First-principles data

At the PBE level, Li2GaAl3 (Pmmm) shows a calculated electronic band gap of 0.00 eV.